Relaxed structures from a DFT study of S on P's site at the In core of the Lomer edge dislocation in InP (F-43m)

They can include metastable forms and reference structures, such as a clean host or a free molecule. Learned potentials proposed many of the starting structures, and made any amorphous part.

The defect in the dipole's cell (In280P279S, charge -1), relaxed in r2SCAN:
560
Lattice="20.6708 -20.9767 -2.0937 20.6722 20.9767 2.0832 0 0 16.707" pbc="T T T"
In 20.702 -18.759 -0.006
P 22.86 -17.257 -0.007
P 18.736 -17.195 -0.005
In 21.268 -12.769 -0.006
In 25.4 -12.809 -0.007
In 17.206 -12.645 -0.009
In 13.132 -12.456 -0.004
P 27.554 -11.359 -0.008
P 23.352 -11.262 -0.006
P 19.281 -11.201 -0.007
P 11.022 -11.099 -0.001
P 15.225 -11.092 -0.009
In 8.927 -6.921 0.014
In 13.115 -6.92 0.013
In 17.205 -6.835 -0.001
In 21.213 -6.742 -0.005
In 25.37 -6.736 -0.007
In 29.594 -6.664 -0.008
In 33.794 -6.664 -0.008
P 11.021 -5.57 0.004
P 6.92 -5.436 0.01
P 15.123 -5.436 0.005
P 19.134 -5.227 -0.004
P 23.243 -5.225 -0.006
P 27.423 -5.178 -0.006
P 35.964 -5.179 -0.01
P 31.693 -5.077 -0.008
In 9.651 -1.231 0
In 12.393 -1.232 -0.021
In 1.562 -0.761 0.001
In 5.716 -0.84 0.003
In 16.327 -0.841 0.001
In 20.481 -0.762 -0.005
In 24.692 -0.733 -0.005
In 28.955 -0.654 -0.008
In 34.433 -0.654 -0.008
In 38.696 -0.732 -0.011
P 20.229 -20.202 2.083
In 23.125 -15.784 2.081
In 19.01 -15.734 2.082
P 25.284 -14.32 2.081
P 21.117 -14.242 2.082
P 17.114 -14.077 2.079
In 19.305 -9.757 2.084
In 23.375 -9.76 2.082
In 27.554 -9.807 2.08
In 11.021 -9.697 2.087
In 15.226 -9.699 2.086
P 8.918 -8.333 2.091
P 13.124 -8.332 2.089
P 17.276 -8.256 2.085
P 25.458 -8.258 2.081
P 21.319 -8.221 2.083
P 29.62 -8.221 2.08
In 11.021 -4.129 2.089
In 7.053 -4.01 2.097
In 14.99 -4.01 2.091
In 18.908 -3.762 2.085
In 23.024 -3.737 2.083
In 27.273 -3.661 2.082
In 36.114 -3.661 2.079
In 31.694 -3.519 2.08
P 9.072 -2.584 2.089
P 12.971 -2.585 2.071
P 5.247 -2.278 2.088
P 16.796 -2.278 2.086
P 20.885 -2.216 2.083
P 25.049 -2.205 2.084
P 38.338 -2.204 2.078
P 29.364 -2.111 2.081
P 34.022 -2.112 2.081
In 8.509 2.004 2.085
In 13.535 2.003 2.081
In 4.212 2.186 2.089
In 17.833 2.185 2.084
In 22.014 2.217 2.084
In 26.091 2.254 2.083
In 37.298 2.254 2.079
In 33.47 2.748 2.078
In 29.915 2.75 2.084
P 11.023 3.199 2.083
P 6.464 3.604 2.085
P 15.581 3.603 2.081
P 19.856 3.718 2.084
P 23.98 3.78 2.082
P 27.809 4.07 2.084
P 35.577 4.068 2.079
P 31.693 4.466 2.081
In 8.946 8.004 2.086
In 13.1 8.004 2.085
In 17.316 8.166 2.085
In 21.447 8.207 2.083
In 25.509 8.333 2.08
In 29.583 8.521 2.081
P 11.023 9.596 2.085
P 15.163 9.617 2.085
P 19.364 9.714 2.084
P 23.434 9.776 2.084
P 27.49 9.884 2.077
In 25.51 14.143 2.088
In 17.346 14.241 2.085
In 21.501 14.236 2.085
P 23.581 15.75 2.084
P 19.472 15.753 2.085
In 20.701 -18.757 4.171
P 22.86 -17.257 4.17
P 18.735 -17.192 4.172
In 21.272 -12.771 4.171
In 25.402 -12.81 4.169
In 17.212 -12.652 4.171
In 13.132 -12.454 4.173
P 27.555 -11.359 4.168
P 23.354 -11.263 4.171
P 19.284 -11.204 4.171
P 11.022 -11.1 4.174
P 15.232 -11.103 4.172
In 8.942 -6.918 4.173
In 13.1 -6.918 4.173
In 17.2 -6.832 4.171
In 21.213 -6.741 4.171
In 25.37 -6.736 4.17
In 29.594 -6.664 4.168
In 33.794 -6.664 4.169
P 11.021 -5.547 4.171
P 6.927 -5.437 4.178
P 15.116 -5.438 4.172
P 19.133 -5.228 4.172
P 23.243 -5.225 4.17
P 27.423 -5.178 4.17
P 35.964 -5.179 4.167
P 31.693 -5.077 4.169
In 9.652 -1.226 4.183
In 12.392 -1.228 4.162
In 1.562 -0.76 4.177
In 5.718 -0.841 4.175
In 16.326 -0.841 4.173
In 20.482 -0.761 4.171
In 24.692 -0.733 4.172
In 28.956 -0.653 4.169
In 34.433 -0.654 4.169
In 38.696 -0.732 4.166
P 7.934 0.611 4.175
P 14.109 0.61 4.169
P 3.751 0.741 4.177
P 18.293 0.74 4.171
P 22.487 0.774 4.173
P 26.692 0.842 4.171
P 36.696 0.842 4.168
P 30.576 1.374 4.172
P 32.809 1.372 4.167
In 11.023 4.798 4.173
In 6.659 5.098 4.176
In 15.386 5.097 4.171
In 19.591 5.192 4.173
In 23.706 5.242 4.17
In 27.695 5.502 4.171
In 35.691 5.5 4.166
In 31.694 5.818 4.169
P 8.923 6.434 4.174
P 13.123 6.434 4.173
P 17.433 6.655 4.173
P 21.6 6.734 4.171
P 25.6 6.9 4.169
P 29.59 7.134 4.17
P 33.798 7.134 4.168
In 11.023 11.162 4.174
In 15.162 11.17 4.174
In 19.341 11.217 4.172
In 23.41 11.22 4.174
In 27.488 11.278 4.173
P 17.258 12.718 4.173
P 25.439 12.721 4.174
P 13.096 12.755 4.174
P 21.396 12.756 4.173
In 19.692 17.24 4.173
In 23.807 17.215 4.173
P 21.83 18.761 4.173
P 20.229 -20.202 6.259
In 23.125 -15.784 6.259
In 19.009 -15.734 6.262
P 25.282 -14.318 6.258
P 21.116 -14.242 6.261
P 17.114 -14.077 6.263
In 19.305 -9.757 6.258
In 23.375 -9.76 6.259
In 27.554 -9.807 6.256
In 11.021 -9.697 6.26
In 15.227 -9.699 6.258
P 8.918 -8.333 6.256
P 13.124 -8.333 6.256
P 17.276 -8.256 6.258
P 25.458 -8.258 6.258
P 21.319 -8.222 6.259
P 29.62 -8.221 6.256
In 11.021 -4.128 6.253
In 7.053 -4.01 6.259
In 14.99 -4.01 6.253
In 18.908 -3.762 6.258
In 23.024 -3.737 6.259
In 27.273 -3.661 6.259
In 36.114 -3.661 6.256
In 31.694 -3.519 6.257
P 9.071 -2.584 6.273
P 12.971 -2.584 6.255
P 5.247 -2.278 6.262
P 16.796 -2.278 6.26
P 20.885 -2.216 6.259
P 25.048 -2.205 6.26
P 38.338 -2.204 6.255
P 29.364 -2.111 6.257
P 34.022 -2.112 6.257
In 8.509 2.003 6.265
In 13.536 2.003 6.26
In 4.211 2.186 6.264
In 17.834 2.186 6.259
In 22.015 2.218 6.261
In 26.091 2.256 6.259
In 37.298 2.255 6.256
In 33.47 2.75 6.255
In 29.916 2.752 6.261
P 11.023 3.199 6.262
P 6.464 3.604 6.266
P 15.582 3.603 6.261
P 19.856 3.719 6.262
P 23.981 3.783 6.26
P 27.809 4.072 6.26
P 35.577 4.07 6.255
P 31.694 4.468 6.257
In 8.947 8.004 6.262
In 13.099 8.004 6.261
In 17.315 8.166 6.261
In 21.444 8.206 6.26
In 25.503 8.326 6.26
In 29.583 8.523 6.258
P 11.023 9.596 6.262
P 15.162 9.617 6.262
P 19.362 9.713 6.26
P 23.43 9.774 6.261
P 27.482 9.874 6.258
In 25.515 14.146 6.26
In 17.346 14.241 6.261
In 21.502 14.236 6.26
P 23.582 15.749 6.26
P 19.472 15.752 6.261
In 20.702 -18.759 8.348
P 22.86 -17.257 8.347
P 18.736 -17.195 8.35
In 21.268 -12.769 8.349
In 25.4 -12.808 8.346
In 13.132 -12.456 8.35
P 27.554 -11.358 8.345
P 23.351 -11.261 8.348
P 19.281 -11.201 8.349
P 11.021 -11.099 8.348
In 8.928 -6.921 8.332
In 13.114 -6.921 8.332
In 17.205 -6.835 8.344
In 21.213 -6.742 8.347
In 25.37 -6.736 8.346
In 29.594 -6.664 8.345
In 33.794 -6.664 8.345
P 11.021 -5.57 8.337
P 6.92 -5.436 8.345
P 15.122 -5.436 8.34
P 19.134 -5.227 8.347
P 23.243 -5.225 8.347
P 27.423 -5.179 8.347
P 35.964 -5.179 8.344
P 31.693 -5.077 8.345
In 12.392 -1.232 8.344
In 5.716 -0.84 8.347
In 16.327 -0.841 8.346
In 20.482 -0.761 8.347
In 24.692 -0.733 8.348
In 28.955 -0.654 8.346
In 34.433 -0.654 8.345
In 38.696 -0.732 8.343
P 18.293 0.741 8.348
P 22.487 0.773 8.349
P 26.692 0.842 8.347
P 36.696 0.842 8.344
P 30.576 1.374 8.348
P 32.809 1.372 8.343
In 11.023 4.801 8.348
In 15.388 5.102 8.348
In 23.707 5.242 8.35
In 27.695 5.502 8.349
In 35.691 5.5 8.343
In 31.694 5.818 8.346
P 13.123 6.436 8.35
P 17.435 6.658 8.35
P 21.6 6.734 8.349
P 29.59 7.134 8.346
P 33.798 7.134 8.345
In 19.341 11.216 8.348
In 23.41 11.22 8.349
In 27.488 11.277 8.344
P 17.258 12.718 8.35
P 25.439 12.721 8.347
P 21.396 12.755 8.348
In 19.692 17.24 8.349
In 23.807 17.215 8.346
P 21.83 18.761 8.348
In 17.206 -12.645 8.351
P 15.224 -11.092 8.354
In 9.65 -1.233 8.365
In 1.562 -0.761 8.353
P 7.936 0.607 8.357
P 14.107 0.607 8.351
P 3.75 0.742 8.353
In 6.657 5.102 8.352
In 19.591 5.192 8.35
P 8.923 6.436 8.351
P 25.6 6.9 8.353
In 11.023 11.162 8.35
In 15.163 11.17 8.35
P 13.096 12.755 8.351
P 20.229 -20.202 10.436
In 23.125 -15.783 10.435
In 19.01 -15.735 10.438
P 25.281 -14.317 10.435
P 21.116 -14.242 10.437
P 17.113 -14.079 10.437
In 19.299 -9.755 10.437
In 23.371 -9.759 10.436
In 27.553 -9.806 10.434
In 11.021 -9.715 10.441
In 15.217 -9.691 10.441
P 8.939 -8.316 10.433
P 13.103 -8.315 10.432
P 17.268 -8.251 10.437
P 25.456 -8.258 10.435
P 21.314 -8.22 10.436
P 29.619 -8.221 10.433
In 11.021 -4.094 10.352
In 7.037 -4.015 10.425
In 15.005 -4.015 10.418
In 18.909 -3.763 10.434
In 23.023 -3.737 10.435
In 27.272 -3.661 10.435
In 36.114 -3.661 10.432
In 31.694 -3.519 10.434
P 12.982 -2.593 10.448
P 5.244 -2.274 10.438
P 16.798 -2.274 10.436
P 20.885 -2.216 10.436
P 25.048 -2.205 10.437
P 38.338 -2.204 10.431
P 29.363 -2.111 10.434
P 34.023 -2.112 10.434
In 8.508 2.012 10.439
In 13.537 2.012 10.434
In 4.211 2.186 10.441
In 17.833 2.185 10.436
In 22.014 2.217 10.438
In 26.091 2.254 10.436
In 37.298 2.254 10.432
In 33.47 2.748 10.431
In 29.915 2.75 10.437
P 11.023 3.202 10.438
P 6.461 3.608 10.441
P 15.584 3.607 10.437
P 19.856 3.718 10.439
P 23.98 3.781 10.437
P 27.809 4.07 10.436
P 35.577 4.068 10.431
P 31.693 4.466 10.433
In 8.946 8.005 10.439
In 13.1 8.005 10.438
In 17.317 8.168 10.438
In 21.448 8.207 10.438
In 25.509 8.333 10.441
In 29.583 8.521 10.434
P 11.023 9.597 10.439
P 15.163 9.618 10.439
P 19.365 9.714 10.437
P 23.434 9.777 10.439
P 27.49 9.885 10.44
In 25.51 14.143 10.433
In 17.346 14.24 10.438
In 21.501 14.235 10.436
P 23.581 15.749 10.435
P 19.472 15.753 10.438
P 9.06 -2.594 10.467
In 20.702 -18.759 12.525
P 22.86 -17.257 12.523
P 18.736 -17.195 12.526
In 21.268 -12.769 12.525
In 25.399 -12.808 12.523
In 17.207 -12.647 12.525
In 13.135 -12.464 12.527
P 27.553 -11.358 12.522
P 23.351 -11.261 12.525
P 19.281 -11.201 12.525
P 11.021 -11.11 12.527
P 15.225 -11.096 12.526
In 8.88 -6.952 12.527
In 13.163 -6.951 12.527
In 17.194 -6.833 12.525
In 21.207 -6.741 12.525
In 25.367 -6.736 12.523
In 29.593 -6.664 12.522
In 33.795 -6.664 12.522
S 11.021 -5.549 12.523
P 6.929 -5.412 12.532
P 15.113 -5.412 12.526
P 19.124 -5.226 12.525
P 23.238 -5.225 12.524
P 27.421 -5.179 12.524
P 35.966 -5.179 12.521
P 31.693 -5.078 12.522
In 9.653 -1.211 12.536
In 12.389 -1.211 12.515
In 1.562 -0.761 12.531
In 5.716 -0.842 12.529
In 16.326 -0.842 12.527
In 20.481 -0.762 12.525
In 24.691 -0.733 12.525
In 28.955 -0.654 12.523
In 34.433 -0.654 12.522
In 38.696 -0.732 12.52
P 7.931 0.616 12.529
P 14.112 0.615 12.523
P 3.751 0.741 12.53
P 18.292 0.74 12.525
P 22.486 0.773 12.526
P 26.692 0.841 12.524
P 36.696 0.842 12.521
P 30.576 1.373 12.525
P 32.808 1.371 12.52
In 11.023 4.803 12.526
In 6.657 5.104 12.529
In 15.388 5.103 12.525
In 19.591 5.192 12.527
In 23.706 5.241 12.525
In 27.695 5.499 12.525
In 35.691 5.497 12.519
In 31.694 5.814 12.522
P 8.922 6.437 12.528
P 13.123 6.437 12.526
P 17.435 6.659 12.527
P 21.6 6.734 12.526
P 25.6 6.899 12.527
P 29.589 7.131 12.521
P 33.797 7.13 12.52
In 11.023 11.163 12.527
In 15.164 11.17 12.527
In 19.344 11.217 12.526
In 23.415 11.222 12.527
In 27.497 11.286 12.528
P 17.26 12.718 12.527
P 25.446 12.726 12.525
P 13.097 12.755 12.528
P 21.4 12.757 12.526
In 19.692 17.24 12.526
In 23.805 17.214 12.522
P 21.83 18.761 12.525
P 20.229 -20.203 14.613
In 23.125 -15.784 14.612
In 19.01 -15.735 14.614
P 25.281 -14.317 14.611
P 21.116 -14.242 14.613
P 17.113 -14.079 14.612
In 19.299 -9.755 14.612
In 23.372 -9.759 14.613
In 27.553 -9.806 14.611
In 11.021 -9.714 14.613
In 15.218 -9.692 14.611
P 8.938 -8.316 14.621
P 13.104 -8.316 14.62
P 17.269 -8.251 14.613
P 25.456 -8.258 14.612
P 21.314 -8.22 14.613
P 29.619 -8.221 14.61
In 7.037 -4.014 14.639
In 15.005 -4.015 14.633
In 18.909 -3.763 14.616
In 23.023 -3.738 14.613
In 27.272 -3.662 14.612
In 36.115 -3.661 14.609
In 31.694 -3.519 14.61
P 9.06 -2.593 14.602
P 12.981 -2.595 14.584
P 5.244 -2.274 14.619
P 16.798 -2.274 14.616
P 20.885 -2.216 14.613
P 25.048 -2.205 14.614
P 38.338 -2.204 14.608
P 29.363 -2.112 14.611
P 34.023 -2.112 14.611
In 8.508 2.013 14.618
In 13.536 2.012 14.613
In 4.211 2.186 14.619
In 17.833 2.185 14.614
In 22.014 2.217 14.614
In 26.091 2.254 14.613
In 37.298 2.253 14.609
In 29.915 2.749 14.614
In 33.47 2.747 14.608
P 11.023 3.203 14.614
P 6.461 3.608 14.617
P 15.584 3.607 14.613
P 19.856 3.718 14.615
P 23.98 3.78 14.613
P 27.809 4.07 14.614
P 35.576 4.068 14.608
P 31.693 4.466 14.611
In 8.946 8.005 14.616
In 13.1 8.006 14.615
In 17.317 8.168 14.615
In 21.447 8.207 14.614
In 25.506 8.33 14.614
In 29.58 8.514 14.611
P 11.023 9.597 14.616
P 15.163 9.618 14.616
P 19.365 9.714 14.614
P 23.434 9.776 14.615
P 27.489 9.88 14.612
In 25.521 14.143 14.614
In 17.349 14.241 14.615
In 21.508 14.236 14.614
P 19.477 15.752 14.615
P 23.591 15.751 14.613
In 11.02 -4.096 14.696
P 7.937 0.607 16.701
P 14.107 0.607 16.695
P 3.751 0.741 16.707
P 18.293 0.741 16.702
P 22.486 0.773 16.702
P 26.692 0.841 16.701
P 36.696 0.842 16.698
P 30.576 1.373 16.702
P 32.808 1.371 16.697
In 11.023 4.801 16.704
In 6.657 5.103 16.706
In 15.388 5.102 16.702
In 19.591 5.192 16.703
In 23.706 5.241 16.701
In 27.695 5.499 16.703
In 35.691 5.497 16.697
In 31.694 5.814 16.699
P 8.923 6.436 16.704
P 13.123 6.436 16.703
P 17.435 6.658 16.703
P 21.6 6.734 16.702
P 25.6 6.899 16.702
P 29.59 7.131 16.701
P 33.797 7.13 16.7
In 11.023 11.162 16.704
In 15.164 11.17 16.704
In 19.344 11.217 16.703
In 23.415 11.222 16.703
In 27.497 11.285 16.697
P 17.26 12.718 16.703
P 25.446 12.725 16.703
P 13.097 12.755 16.705
P 21.4 12.757 16.703
In 19.692 17.24 16.703
In 23.805 17.214 16.704
P 21.83 18.761 16.702
